DFT-PBEsol run on TaSi2CGe2 (space group P3m1, trigonal), at 3 GPa (remark: doubtful: the cells may differ in a second way, such as a distortion that only some of them made, so their differences needn't come from the stated change) finished: electronic DOS in a window of about ±0.2 eV centered on the Fermi energy = 0.329 states/eV per atom
DFT-r2SCAN run on Cr2Nb2CN (space group P4mm, tetragonal), -4.5% uniaxial strain along [100] finished: electronic DOS in a window of about ±0.2 eV centered on the Fermi energy = 0.365 states/eV per atom, strain energy Es = 35.83 meV per atom, applied uniaxial stress (σ > 0 for tension) = -23.41 GPa
DFT-PBE run on Nb2CN (space group R-3m, rhombohedral), +1.5% biaxial strain in the (10-10) plane, other dimensions held finished: electronic DOS in a window of about ±0.2 eV centered on the Fermi energy = 0.315 states/eV per atom, Fermi-surface average of vF = 7.092 10⁵ m/s
DFT (LDA) run on SnGe3 (space group P-4m2, tetragonal), +2% biaxial strain in the (100) plane, other dimensions held finished: electronic DOS in a window of about ±0.2 eV centered on the Fermi energy = 0.047 states/eV per atom, strain energy Es = 9.106 meV per atom, direction-averaged in-plane stress σip (positive for tension) = 2.853 GPa
r2SCAN+rVV10 run on trigonal IrTe2, +1% biaxial strain in the (0001) plane finished: electronic DOS in a window of about ±0.2 eV centered on the Fermi energy = 0.547 states/eV per atom, Fermi-surface average of vF = 6.178 10⁵ m/s
DFT-r2SCAN run on B19 IrW (space group Pmma, orthorhombic) finished: electronic DOS in a window of about ±0.2 eV centered on the Fermi energy = 0.580 states/eV per atom
DFT-PBE run on FeMnB8 (space group P2/m, monoclinic), +0.75% shear strain between [100] and [010] (remark: doubtful) finished: electronic DOS in a window of about ±0.2 eV centered on the Fermi energy = 0.190 states/eV per atom, spin polarization near EF = -12.31 %
DFT-PBE run on SnNiCu2 (space group Amm2, orthorhombic) finished: electronic DOS in a window of about ±0.2 eV centered on the Fermi energy = 0.433 states/eV per atom